Relaxed structures from a DFT study of As on Al's site at the As core of the 30° Shockley partial in AlAs (F-43m)

They can include metastable forms and reference structures, such as a clean host or a free molecule. Learned potentials proposed many of the starting structures, and made any amorphous part.

The defect in the dipole's cell (Al287As289, charge +1, net moment 1 μB), relaxed in r2SCAN:
576
Lattice="21.4726 -19.6914 0.9582 20.3661 19.6914 -0.876 0 0 16.0645" pbc="T T T"
As 12.516 9.417 -0.378
Al 14.853 10.226 -0.255
Al 28.768 10.252 -0.306
As 17.222 6.148 -0.207
As 24.188 6.137 -0.17
Al 19.546 6.958 -0.171
Al 26.496 6.958 -0.226
As 19.52 9.417 -0.183
As 26.467 9.413 -0.227
Al 21.84 10.233 -0.175
As 14.879 12.691 -0.23
Al 17.212 13.506 -0.15
Al 24.161 13.514 -0.162
Al 24.254 3.681 -0.116
As 21.845 12.694 -0.136
As 17.276 15.968 -0.061
As 24.195 15.98 -0.074
Al 22.074 0.402 0.027
Al 19.61 16.804 -0.031
Al 13.021 -2.913 0.235
Al 26.912 -2.869 0.226
As 29.342 -6.96 0.384
Al 10.751 -6.302 0.446
As 10.788 -3.897 0.415
As 31.687 -3.604 0.376
Al 31.669 -6.097 0.477
As 8.404 -6.996 0.607
Al 6.143 -2.899 0.761
Al 34.045 -2.857 0.817
As 6.247 -0.389 0.947
Al 3.957 0.458 1.048
As 41.271 -0.423 1.078
Al 38.978 0.416 1.129
As 34.254 -0.398 1.203
As 4.223 2.899 1.225
Al 6.581 3.66 1.255
As 9.61 -0.593 1.43
As 6.659 6.123 1.382
Al 34.575 3.77 1.469
As 34.59 6.211 1.508
Al 9.004 6.918 1.547
Al 11.346 10.251 1.608
As 11.445 2.8 1.657
As 32.256 3.045 1.665
As 13.707 6.134 1.703
Al 29.95 7.021 1.659
As 29.94 9.464 1.68
Al 13.764 3.674 1.776
Al 27.707 3.699 1.831
As 20.711 6.138 1.844
As 27.66 6.155 1.777
Al 16.039 6.952 1.788
Al 23.026 6.957 1.837
As 16.022 9.413 1.767
As 22.999 9.415 1.829
Al 18.351 10.227 1.823
Al 25.312 10.235 1.79
As 25.311 12.694 1.829
As 18.461 2.865 1.887
As 25.415 2.861 1.898
Al 20.777 3.681 1.902
As 18.365 12.688 1.86
Al 20.688 13.509 1.882
As 23.261 -0.422 2.038
As 30.119 -0.424 2.002
Al 11.777 0.364 1.958
Al 18.611 0.412 2.043
Al 25.561 0.406 2.01
As 20.736 15.97 1.972
Al 23.054 16.805 1.959
As 16.309 -0.411 2.079
Al 32.261 0.675 2.115
As 18.759 -16.814 2.206
Al 21.075 -15.982 2.173
As 21.143 -13.523 2.247
Al 21.142 -6.146 2.244
As 21.084 -3.69 2.171
Al 16.438 -2.868 2.189
Al 23.4 -2.876 2.181
Al 16.535 -12.68 2.304
Al 23.465 -12.701 2.257
As 16.535 -10.229 2.324
As 23.492 -10.242 2.281
Al 18.849 -9.416 2.28
Al 25.822 -9.437 2.327
As 18.826 -6.96 2.257
As 25.817 -6.973 2.296
Al 14.183 -6.154 2.332
As 14.137 -3.696 2.275
As 28.106 -3.69 2.276
Al 9.587 -2.928 2.312
Al 30.434 -2.859 2.329
Al 28.144 -6.155 2.368
As 30.496 -10.292 2.468
Al 11.896 -9.439 2.458
As 11.882 -6.993 2.483
As 32.839 -6.957 2.515
Al 7.252 -6.168 2.631
Al 35.183 -6.174 2.727
As 7.288 -3.706 2.722
As 35.239 -3.708 2.811
Al 37.594 -2.896 2.911
As 2.815 -0.421 3.017
As 7.626 0.269 2.983
Al 0.528 0.423 3.046
As 37.816 -0.438 3.116
Al 35.54 0.403 3.188
As 7.762 2.809 3.283
As 35.678 2.87 3.439
Al 33.435 7.007 3.536
Al 10.193 3.546 3.606
As 10.164 6.04 3.586
As 12.506 9.399 3.64
Al 31.105 3.848 3.68
As 31.102 6.271 3.666
Al 12.502 6.918 3.689
Al 28.78 10.258 3.703
As 14.944 2.856 3.822
As 28.864 2.879 3.837
As 17.212 6.132 3.81
As 24.191 6.141 3.843
Al 19.538 6.948 3.846
Al 26.497 6.97 3.789
As 19.515 9.407 3.833
As 26.473 9.426 3.787
Al 14.842 10.222 3.763
Al 21.836 10.226 3.841
As 14.864 12.691 3.791
As 21.948 2.859 3.92
Al 17.276 3.674 3.877
Al 24.251 3.684 3.899
As 21.843 12.687 3.879
Al 17.2 13.503 3.87
Al 24.159 13.51 3.853
As 24.198 15.972 3.939
As 19.799 -0.418 4.043
Al 15.068 0.406 4.046
Al 22.095 0.405 4.033
Al 28.959 0.414 3.999
As 17.252 15.966 3.965
Al 19.583 16.802 3.991
As 12.725 -0.426 4.13
As 26.683 -0.428 4.055
As 22.209 -16.808 4.18
Al 17.618 -15.983 4.23
Al 24.535 -15.968 4.197
As 17.61 -3.694 4.193
As 24.579 -3.7 4.211
Al 19.916 -2.873 4.169
As 17.671 -13.523 4.298
As 24.62 -13.514 4.271
Al 19.987 -12.7 4.263
Al 26.959 -12.723 4.334
As 26.996 -10.256 4.348
As 20.004 -10.241 4.286
Al 15.378 -9.422 4.342
Al 22.324 -9.425 4.285
As 15.356 -6.97 4.323
As 22.309 -6.966 4.261
Al 24.634 -6.159 4.289
Al 17.665 -6.149 4.265
Al 12.955 -2.876 4.27
Al 26.899 -2.878 4.252
As 13.071 -10.247 4.433
As 29.342 -6.961 4.401
As 10.634 -3.624 4.445
As 31.699 -3.615 4.397
Al 29.33 -9.441 4.452
Al 10.688 -6.119 4.466
Al 31.672 -6.109 4.494
As 8.4 -6.981 4.616
Al 6.139 -2.874 4.77
Al 34.068 -2.881 4.817
As 6.191 -0.412 5.022
Al 3.927 0.441 5.05
As 41.195 -0.424 5.113
Al 32.23 0.675 5.082
As 34.371 -0.438 5.189
Al 38.906 0.416 5.17
As 4.213 2.886 5.244
Al 6.571 3.648 5.32
As 6.654 6.118 5.384
Al 34.581 3.764 5.468
As 34.592 6.205 5.524
As 32.27 3.024 5.646
Al 8.998 6.914 5.562
Al 11.343 10.25 5.625
As 11.391 2.78 5.705
As 13.69 6.113 5.725
Al 29.943 7.028 5.694
As 29.937 9.468 5.699
Al 13.74 3.648 5.801
Al 27.695 3.704 5.836
As 27.654 6.159 5.791
Al 16.028 6.94 5.803
As 16.016 9.403 5.78
As 22.992 9.405 5.845
Al 18.346 10.22 5.837
Al 25.305 10.219 5.808
As 25.294 12.673 5.847
As 18.465 2.861 5.899
As 25.405 2.861 5.913
Al 20.78 3.677 5.919
As 20.709 6.133 5.859
Al 23.025 6.949 5.853
As 18.361 12.681 5.873
Al 20.684 13.504 5.894
As 16.322 -0.422 6.023
As 30.229 -0.388 5.988
Al 18.62 0.407 6.022
Al 25.524 0.406 6.045
As 20.729 15.965 5.98
Al 23.043 16.805 5.964
As 23.234 -0.427 6.063
As 18.738 -16.815 6.23
Al 21.056 -15.979 6.197
As 21.08 -3.694 6.191
Al 16.44 -2.876 6.187
Al 23.394 -2.88 6.2
Al 11.641 0.374 6.229
As 21.135 -13.52 6.266
Al 16.536 -12.682 6.32
Al 23.457 -12.695 6.28
As 16.534 -10.231 6.343
As 23.49 -10.237 6.299
Al 18.848 -9.419 6.299
Al 25.822 -9.433 6.345
As 18.825 -6.963 6.277
As 25.82 -6.969 6.312
Al 14.188 -6.169 6.33
Al 21.14 -6.15 6.263
As 14.143 -3.714 6.253
As 28.118 -3.678 6.291
Al 30.448 -2.834 6.338
Al 11.894 -9.444 6.437
As 11.882 -6.998 6.418
Al 28.149 -6.147 6.385
As 30.493 -10.296 6.481
As 32.835 -6.959 6.536
Al 7.235 -6.211 6.649
Al 9.535 -3.003 6.597
As 7.231 -3.765 6.74
Al 35.175 -6.163 6.751
As 35.217 -3.692 6.851
Al 37.571 -2.883 6.938
As 2.773 -0.421 7.017
Al 7.321 0.439 7.043
Al 0.502 0.426 7.052
As 9.515 -0.6 7.243
As 37.725 -0.418 7.163
Al 35.43 0.449 7.284
As 7.768 2.854 7.334
As 35.65 2.898 7.47
Al 10.162 3.603 7.638
As 10.17 6.081 7.608
Al 33.427 7.008 7.551
Al 31.101 3.769 7.686
As 31.111 6.215 7.67
Al 12.506 6.936 7.708
As 12.511 9.412 7.657
Al 28.769 10.241 7.724
As 14.968 2.856 7.834
As 28.842 2.889 7.841
As 17.217 6.14 7.824
Al 26.494 6.954 7.812
As 19.513 9.409 7.849
As 26.465 9.408 7.806
Al 14.847 10.226 7.777
As 14.871 12.693 7.802
As 21.947 2.855 7.939
Al 17.288 3.685 7.888
Al 24.253 3.678 7.922
As 24.186 6.134 7.862
Al 19.542 6.951 7.861
Al 21.834 10.223 7.857
As 21.833 12.682 7.895
Al 17.205 13.507 7.882
Al 24.147 13.499 7.868
As 26.719 -0.418 8.043
Al 15.237 0.412 8.041
Al 29.005 0.444 7.959
As 17.262 15.968 7.972
As 24.167 15.958 7.951
Al 19.593 16.804 8.005
As 12.99 -0.469 8.107
As 19.767 -0.418 8.06
Al 22.072 0.4 8.057
As 22.201 -16.807 8.196
Al 24.53 -15.971 8.216
As 17.597 -3.692 8.207
As 24.584 -3.697 8.225
Al 19.905 -2.872 8.184
Al 17.6 -15.981 8.254
As 17.667 -13.522 8.317
As 24.618 -13.516 8.287
Al 19.983 -12.7 8.284
Al 26.96 -12.728 8.349
As 20.004 -10.241 8.304
Al 22.324 -9.424 8.305
As 15.345 -6.97 8.339
As 22.312 -6.966 8.277
Al 24.636 -6.156 8.305
Al 17.656 -6.149 8.281
Al 13.019 -2.93 8.28
Al 26.904 -2.87 8.264
As 26.995 -10.26 8.363
As 13.052 -10.233 8.442
Al 15.368 -9.424 8.358
As 29.34 -6.963 8.417
As 31.689 -3.609 8.415
Al 29.329 -9.442 8.467
Al 10.747 -6.308 8.477
Al 31.667 -6.098 8.511
As 10.779 -3.897 8.461
As 8.403 -7.01 8.631
Al 6.101 -2.905 8.767
Al 34.043 -2.824 8.86
As 6.128 -0.437 8.965
Al 3.89 0.446 9.041
As 41.219 -0.424 9.135
As 34.199 -0.375 9.246
Al 38.93 0.416 9.171
As 4.225 2.89 9.257
Al 6.589 3.685 9.332
As 6.651 6.145 9.417
Al 34.538 3.759 9.51
As 34.584 6.203 9.541
Al 8.999 6.931 9.586
Al 11.346 10.259 9.642
As 11.444 2.816 9.687
As 32.233 3.022 9.673
As 13.709 6.137 9.737
Al 29.952 7.011 9.697
As 29.94 9.455 9.712
As 9.594 -0.618 9.784
Al 13.769 3.677 9.807
As 27.662 6.147 9.811
Al 16.041 6.954 9.819
As 16.022 9.415 9.797
Al 25.308 10.222 9.824
As 18.465 2.862 9.917
As 25.419 2.858 9.933
Al 20.781 3.678 9.936
Al 27.716 3.689 9.877
As 20.71 6.135 9.877
Al 23.026 6.95 9.871
As 22.994 9.407 9.861
Al 18.351 10.229 9.854
As 18.364 12.691 9.891
As 25.301 12.678 9.858
Al 20.687 13.51 9.913
As 30.079 -0.434 9.974
Al 11.793 0.397 10.037
Al 25.559 0.402 10.049
As 20.736 15.971 10.001
Al 23.055 16.806 9.986
As 16.328 -0.419 10.093
As 23.259 -0.424 10.069
Al 18.625 0.41 10.068
As 18.739 -16.815 10.244
Al 21.056 -15.979 10.215
As 21.083 -3.692 10.202
Al 16.45 -2.875 10.217
Al 23.398 -2.879 10.213
As 21.135 -13.522 10.285
Al 16.528 -12.686 10.339
Al 23.459 -12.701 10.299
As 23.488 -10.243 10.317
Al 18.846 -9.419 10.313
As 18.825 -6.964 10.288
As 25.812 -6.977 10.329
Al 21.141 -6.148 10.276
As 14.155 -3.717 10.301
As 28.096 -3.697 10.308
Al 30.414 -2.841 10.349
Al 32.208 0.67 10.338
As 16.533 -10.233 10.356
Al 25.818 -9.438 10.361
Al 14.191 -6.173 10.36
Al 28.138 -6.158 10.401
Al 9.569 -3.028 10.394
As 30.495 -10.282 10.501
Al 11.9 -9.461 10.483
As 11.893 -7.02 10.497
As 32.839 -6.951 10.55
Al 7.244 -6.206 10.656
As 7.258 -3.756 10.72
Al 35.182 -6.163 10.76
As 35.237 -3.699 10.847
Al 7.504 0.404 10.825
Al 37.59 -2.887 10.949
As 2.818 -0.421 11.052
Al 0.53 0.423 11.085
As 37.803 -0.432 11.166
Al 35.508 0.379 11.244
As 7.826 2.82 11.315
As 35.657 2.859 11.475
Al 10.201 3.592 11.635
As 10.186 6.075 11.619
Al 33.432 7.001 11.57
Al 31.138 3.83 11.717
As 31.103 6.261 11.701
Al 12.515 6.94 11.723
As 12.516 9.417 11.672
Al 28.78 10.247 11.739
As 17.217 6.138 11.841
Al 26.502 6.963 11.824
As 26.473 9.418 11.821
Al 14.851 10.233 11.794
As 14.872 12.7 11.821
As 14.957 2.859 11.851
As 28.888 2.86 11.869
Al 17.285 3.68 11.907
Al 24.258 3.68 11.935
As 24.194 6.138 11.877
Al 19.542 6.953 11.877
As 19.518 9.412 11.864
Al 21.839 10.23 11.873
As 21.848 12.692 11.909
Al 17.206 13.511 11.902
Al 24.166 13.513 11.882
Al 28.99 0.384 12.02
As 21.954 2.859 11.954
As 17.263 15.973 11.997
As 24.219 15.977 11.961
Al 19.597 16.805 12.025
As 12.81 -0.442 12.134
As 19.811 -0.417 12.073
As 26.692 -0.425 12.089
Al 15.125 0.409 12.067
Al 22.107 0.404 12.069
As 22.212 -16.807 12.21
Al 24.545 -15.979 12.228
As 17.617 -3.696 12.225
As 24.576 -3.701 12.244
Al 19.921 -2.872 12.201
Al 17.593 -15.988 12.266
As 17.665 -13.525 12.333
As 24.623 -13.52 12.306
Al 19.981 -12.701 12.3
As 20 -10.241 12.321
Al 22.321 -9.424 12.321
As 22.307 -6.966 12.295
Al 17.667 -6.151 12.297
Al 24.632 -6.159 12.323
Al 12.979 -2.898 12.293
Al 26.895 -2.875 12.283
Al 26.96 -12.713 12.373
As 26.996 -10.247 12.383
Al 15.378 -9.427 12.376
As 15.36 -6.976 12.357
As 29.345 -6.953 12.432
As 31.703 -3.593 12.42
As 13.072 -10.253 12.465
Al 29.331 -9.431 12.485
Al 10.707 -6.182 12.489
Al 31.673 -6.086 12.523
As 10.679 -3.71 12.462
As 8.4 -6.993 12.65
Al 6.174 -2.893 12.774
Al 34.08 -2.857 12.859
As 6.412 -0.428 12.905
Al 32.276 0.67 12.935
Al 4.087 0.42 13.011
As 41.228 -0.423 13.162
Al 38.929 0.415 13.208
As 34.411 -0.445 13.283
As 4.266 2.876 13.259
Al 6.623 3.665 13.319
As 6.668 6.131 13.418
Al 34.566 3.766 13.505
As 34.594 6.21 13.56
Al 9.009 6.929 13.594
As 11.422 2.801 13.719
As 32.281 3.001 13.696
Al 29.95 7.021 13.728
As 29.938 9.464 13.738
Al 11.347 10.262 13.656
Al 13.759 3.665 13.829
As 13.706 6.128 13.755
As 27.661 6.15 13.826
Al 16.039 6.951 13.835
As 16.025 9.413 13.811
Al 25.308 10.223 13.839
As 18.47 2.866 13.932
As 25.418 2.86 13.949
Al 20.784 3.681 13.95
Al 27.715 3.692 13.859
As 20.713 6.138 13.892
Al 23.028 6.953 13.884
As 22.995 9.41 13.877
Al 18.354 10.229 13.869
As 18.373 12.69 13.904
As 25.299 12.678 13.879
Al 20.698 13.514 13.926
As 30.282 -0.364 14.021
As 20.759 15.977 14.011
Al 23.083 16.813 13.992
As 16.352 -0.419 14.054
As 23.249 -0.423 14.105
Al 18.641 0.412 14.055
Al 25.547 0.404 14.083
Al 21.061 -15.982 14.226
As 21.082 -3.689 14.227
Al 16.45 -2.874 14.219
Al 23.397 -2.878 14.234
Al 11.735 0.39 14.179
As 18.742 -16.814 14.257
As 21.138 -13.523 14.3
Al 23.461 -12.697 14.311
As 23.492 -10.238 14.332
Al 18.847 -9.414 14.333
As 18.824 -6.959 14.313
As 25.822 -6.966 14.346
Al 21.14 -6.146 14.297
As 14.156 -3.718 14.285
As 28.123 -3.674 14.319
Al 16.534 -12.679 14.354
As 16.534 -10.227 14.38
Al 25.823 -9.43 14.38
Al 14.192 -6.172 14.363
Al 28.151 -6.141 14.415
Al 30.447 -2.801 14.355
As 30.499 -10.283 14.514
Al 11.898 -9.456 14.474
As 11.891 -7.015 14.459
As 32.837 -6.947 14.564
Al 9.571 -3.061 14.566
Al 7.24 -6.206 14.684
Al 35.181 -6.166 14.784
As 7.245 -3.756 14.772
As 35.23 -3.701 14.882
Al 37.582 -2.883 14.972
As 9.65 -0.656 14.999
As 2.926 -0.413 15.022
Al 7.478 0.421 15.01
Al 0.604 0.418 15.07
As 37.77 -0.422 15.209
Al 35.485 0.449 15.299
As 7.809 2.846 15.344
As 35.667 2.901 15.497
As 10.183 6.081 15.635
Al 33.43 7.015 15.583
Al 10.193 3.601 15.664
Al 31.12 3.765 15.701
As 31.117 6.213 15.712
Al 12.514 6.941 15.737
As 14.975 2.864 15.866
As 28.859 2.89 15.882
Al 17.292 3.693 15.921
Al 29.053 0.447 15.979
As 21.948 2.858 15.972
As 13.03 -0.452 16.108
As 19.767 -0.413 16.102
As 26.756 -0.414 16.09
Al 15.265 0.421 16.068
As 22.228 -16.811 16.217
Al 24.556 -15.981 16.223
As 17.595 -3.686 16.247
Al 19.905 -2.868 16.22
Al 17.614 -15.979 16.285
As 17.673 -13.519 16.349
As 24.63 -13.523 16.312
Al 19.987 -12.697 16.314
As 20.007 -10.239 16.336
Al 22.326 -9.421 16.336
As 22.315 -6.962 16.31
Al 24.639 -6.152 16.337
Al 17.654 -6.143 16.317
As 24.59 -3.692 16.259
Al 26.97 -12.729 16.379
As 26.999 -10.26 16.397
Al 15.367 -9.417 16.394
As 15.342 -6.962 16.379
As 13.052 -10.226 16.487
Al 29.332 -9.44 16.5
